First-principles data

## ZrRuSi deposited on F-terminated diamond(111)
r2SCAN with HSE06 band edges results
remark: this method failed its lab check
Schottky barrier height for electrons: 1.30 eV
Schottky barrier height for holes: 3.99 eV

## CaNb2O4(010) [Pbcm] covered by Li(110) [Im-3m]
r2SCAN+rVV10 with HSE06 band edges results
remark: this method failed a lab check: a barrier's change between two metals on one substrate
Schottky barrier height for electrons: 1.82 eV
Schottky barrier height for holes: 0.27 eV

## a-Si0.7Er0.3O1.85 on 4H-SiC
r2SCAN with hybrid band edges results
remark: a learned potential made the glass; this method failed a lab check: barrier for electrons; 4f levels left out
electron barrier height: 2.209 eV

## Ru(0001)/lithium niobate-type LiTaO3(10−10) stack
r2SCAN+rVV10 with HSE06 band edges results
Schottky barrier height for electrons: 1.65 eV

## P-6m2 WN(10-10) on 4H SiC(10-10)
r2SCAN+rVV10 with HSE06 band edges results
remark: this method failed a lab check: a barrier's change between two metals on one substrate
Schottky barrier height for electrons: 1.78 eV
Schottky barrier height for holes: 1.36 eV

## VB deposited on Si(001)
r2SCAN with HSE06 band edges results
remark: this method failed its lab check
Schottky barrier height for electrons: 0.50 eV
Schottky barrier height for holes: 0.62 eV

## Pm-3m RuAl(111) on P63/mmc MoS2(0001)
r2SCAN+rVV10 with HSE06 band edges results
remark: this method failed a lab check: a barrier's change between two metals on one substrate
Schottky barrier height for electrons: 0.74 eV
Schottky barrier height for holes: 0.71 eV

## α-In2Se3 monolayer (tetrahedral In down) in contact with W(111)
r2SCAN+rVV10 with HSE06 band edges results
remark: the sheet didn't stay whole; this method failed a lab check: a barrier's change between two contacts, against spectra
Schottky barrier height for electrons: 0.42 eV
Schottky barrier height for holes: 1.118 eV